* homogeneous gas-phase protolytic reaction between Ta(CH3)Cl2I2 and HI producing TaCl2I3 and CH4: PBE0-D3(BJ)//ωB97X-D3(BJ) (remark: the same calculation in ωB97M-V missed its lab check on transition metals' reaction enthalpies) 298 K reaction enthalpy -127.3 kJ/mol
* vapor-phase ligand metathesis of Nb(CH3)3Cl2 with BH3 giving NbH(CH3)2Cl2 and BH2CH3: CCSD(T)//ωB97X-D3(BJ) (remark: not checked against measurements) 298 K reaction enthalpy -17.5 kJ/mol
* vapor-phase ligand metathesis of MoH2Cl2 with BH3 giving MoH3Cl and BH2Cl: ωB97M-V//ωB97X-D3(BJ) (remark: not checked against measurements) 298 K reaction enthalpy 50.2 kJ/mol, ΔrG(100 °C, 1 bar) 47.8 kJ/mol, ΔrG(200 °C, 1 bar) 47.1 kJ/mol, ΔrG(300 °C, 1 bar) 46.3 kJ/mol, ΔrG(400 °C, 1 bar) 45.5 kJ/mol
* homogeneous gas-phase protolytic reaction between RhCl(CO)2 and CH3SH producing Rh(CH3S)(CO)2 and HCl: PW6B95-D3(BJ)//ωB97X-D3(BJ) (remark: the same calculation in ωB97M-V missed its lab check on transition metals' reaction enthalpies) 298 K reaction enthalpy 2.6 kJ/mol